Computed values

When Al4SiC4 (P63mc) is measured, the density is 3.03 g/cm³ (hexagonal). Within DFT-r2SCAN, Al₄SiC₄ (P6₃mc, hexagonal) is found to have a ρ_calc of 3.03 g cm⁻³, a decomposition energy (negative if stable) of 51 meV/atom and an atomization energy per atom of 5.69 eV/atom.
Co₄NbZr (F-43m, cubic) was studied in DFT-PBEsol, where its ρ_calc equals 9.17 g cm⁻³ and its density of states at the Fermi level equals 1.62 per eV per atom.
ScLiSi (F-43m, cubic) was studied in DFT-r2SCAN, where its ρ_calc equals 2.15 g cm⁻³ and its atomization energy per atom equals 3.87 eV/atom.
VTiSb (I4/mmm, tetragonal) was studied in DFT-PBE, where its ρ_calc equals 6.80 g cm⁻³, its atomization energy per atom equals 4.79 eV/atom and its density of states at the Fermi level equals 0.63 per eV per atom.
orthorhombic cesium strontium chloride (Pnma, orthorhombic) was studied in DFT-r2SCAN, where its ρ_calc equals 3.05 g cm⁻³, its decomposition energy (negative if stable) equals -2 meV/atom and its atomization energy per atom equals 3.91 eV/atom.
LiMnF4 (P21/c) was studied in DFT-PBE, where its ρ_calc equals 3.31 g cm⁻³, its decomposition energy (negative if stable) equals -6 meV/atom and its atomization energy per atom equals 4.32 eV/atom.
CoNiSr₂O₆ (C2/m, monoclinic) was studied in DFT-r2SCAN, where its ρ_calc equals 5.64 g cm⁻³, its decomposition energy (negative if stable) equals 54 meV/atom and its atomization energy per atom equals 4.94 eV/atom.
Al₉Ni₂Sr (P6/mmm, hexagonal) was studied in DFT-r2SCAN, where its ρ_calc equals 3.54 g cm⁻³, its decomposition energy (negative if stable) equals -4 meV/atom, its atomization energy per atom equals 4.00 eV/atom and its density of states at the Fermi level equals 0.30 per eV per atom.
Within DFT-r2SCAN, Na2PtH4 (I4/mmm) is found to have a ρ_calc of 4.53 g cm⁻³, a decomposition energy (negative if stable) of -31 meV/atom and an atomization energy per atom of 2.90 eV/atom.
Within DFT-PBE, Eu2AlF7 (C2/m) is found to have a ρ_calc of 4.73 g cm⁻³, a decomposition energy (negative if stable) of 49 meV/atom and an atomization energy per atom of 5.17 eV/atom.
Ni₂LiF₆ (R3, rhombohedral) was studied in r²SCAN+U, where its ρ_calc equals 4.13 g cm⁻³, its decomposition energy (negative if stable) equals 46 meV/atom and its density of states at the Fermi level equals 0.17 per eV per atom.
KAu3Sn2 (C2/m) was studied in DFT-r2SCAN, where its ρ_calc equals 8.95 g cm⁻³, its decomposition energy (negative if stable) equals 18 meV/atom, its atomization energy per atom equals 3.20 eV/atom and its density of states at the Fermi level equals 0.24 per eV per atom.
MoFeMnO₆ (I2₁2₁2₁, orthorhombic) was studied in DFT-PBE, where its ρ_calc equals 1.48 g cm⁻³, its decomposition energy (negative if stable) equals 105 meV/atom and its atomization energy per atom equals 5.36 eV/atom.
ScMnRh2 (Fm-3m) was studied in DFT-PBE, where its ρ_calc equals 8.25 g cm⁻³, its decomposition energy (negative if stable) equals 37 meV/atom, its atomization energy per atom equals 5.46 eV/atom and its density of states at the Fermi level equals 0.57 per eV per atom.
Within r²SCAN+rVV10, FeMnRbS₃ (C222₁, orthorhombic) is found to have a ρ_calc of 3.39 g cm⁻³, a decomposition energy (negative if stable) of 32 meV/atom and an atomization energy per atom of 4.11 eV/atom.
SnRb₂I₄ (Cmce, orthorhombic) was studied in r²SCAN+rVV10, where its ρ_calc equals 3.99 g cm⁻³, its decomposition energy (negative if stable) equals 45 meV/atom and its atomization energy per atom equals 2.74 eV/atom.
Gd₄CBi₂ (I4/mmm, tetragonal) was studied in DFT-r2SCAN, where its ρ_calc equals 9.14 g cm⁻³, its decomposition energy (negative if stable) equals -30 meV/atom, its atomization energy per atom equals 4.84 eV/atom and its density of states at the Fermi level equals 0.35 per eV per atom.
In experiments on VO (NaCl structure, Fm-3m), the density is 5.6 g/cm³ (about 15% Schottky vacancies, pyknometry). Within r²SCAN+U, vanadium(II) oxide (VO) (Cm, monoclinic) is found to have a ρ_calc of 5.53 g cm⁻³ and a decomposition energy (negative if stable) of 31 meV/atom.
Within DFT-r2SCAN, 1T-Lu₂CCl₂ is found to have a ρ_calc of 6.87 g cm⁻³ and an atomization energy per atom of 5.60 eV/atom.
Within r²SCAN+rVV10, TlAl2AsO6 (P-3) is found to have a ρ_calc of 5.89 g cm⁻³ and an atomization energy per atom of 5.22 eV/atom.
Experiment gives Hg3TeI4 (cubic, F-43m) a density of 7.03 g/cm³ (experimental; cation-deficient cell Hg2.48Te0.8I3.2). Within DFT-r2SCAN, Hg₃TeI₄ (R3c, rhombohedral) is found to have a ρ_calc of 5.71 g cm⁻³, a decomposition energy (negative if stable) of 77 meV/atom and an atomization energy per atom of 1.35 eV/atom.
Bi₂CaTe₂Se₂ (R-3m, rhombohedral) was studied in rev-vdW-DF2, where its ρ_calc equals 6.56 g cm⁻³ and its decomposition energy (negative if stable) equals 27 meV/atom.
Within r²SCAN+rVV10, AgBiI4 (Imma) is found to have a ρ_calc of 6.00 g cm⁻³, a decomposition energy (negative if stable) of 18 meV/atom and an atomization energy per atom of 2.34 eV/atom.
Within DFT-r2SCAN, ReCr₅Si₂ (P-4m2, tetragonal) is found to have a ρ_calc of 8.62 g cm⁻³, a decomposition energy (negative if stable) of -1 meV/atom, an atomization energy per atom of 4.46 eV/atom and a density of states at the Fermi level of 0.59 per eV per atom.
CdAgTlSe₂ (P2₁/m, monoclinic) was studied in r²SCAN+rVV10, where its ρ_calc equals 7.32 g cm⁻³, its decomposition energy (negative if stable) equals 31 meV/atom and its atomization energy per atom equals 2.89 eV/atom.
Ni₂BaGe (Pmmn, orthorhombic) was studied in DFT-r2SCAN, where its ρ_calc equals 6.64 g cm⁻³, its decomposition energy (negative if stable) equals 19 meV/atom, its atomization energy per atom equals 4.20 eV/atom and its density of states at the Fermi level equals 0.48 per eV per atom.
AlFeBaH₆ (P312, trigonal) was studied in DFT-r2SCAN, where its ρ_calc equals 4.07 g cm⁻³, its decomposition energy (negative if stable) equals 60 meV/atom, its atomization energy per atom equals 2.99 eV/atom and its density of states at the Fermi level equals 0.18 per eV per atom.
Within DFT-r2SCAN, Nb2Pb15Se3 (P-6m2) is found to have a ρ_calc of 10.28 g cm⁻³, a decomposition energy (negative if stable) of 28 meV/atom, an atomization energy per atom of 3.37 eV/atom and a density of states at the Fermi level of 0.48 per eV per atom.
Pa₄GdN₅ (P4/nmm, tetragonal) was studied in DFT-r2SCAN, where its ρ_calc equals 12.64 g cm⁻³, its decomposition energy (negative if stable) equals 1 meV/atom, its atomization energy per atom equals 7.13 eV/atom and its density of states at the Fermi level equals 0.51 per eV per atom.
Within DFT-r2SCAN, ZnFeV₄B₄ (P4/m, tetragonal) is found to have a ρ_calc of 6.38 g cm⁻³, a decomposition energy (negative if stable) of 163 meV/atom, an atomization energy per atom of 5.53 eV/atom and a density of states at the Fermi level of 0.51 per eV per atom.
GaNaRb₂As₂ (Pccm, orthorhombic) was studied in rev-vdW-DF2, where its ρ_calc equals 3.90 g cm⁻³ and its decomposition energy (negative if stable) equals -71 meV/atom.
Within r²SCAN+rVV10, Li2CdCl4 (C2) is found to have a ρ_calc of 2.92 g cm⁻³ and an atomization energy per atom of 3.19 eV/atom.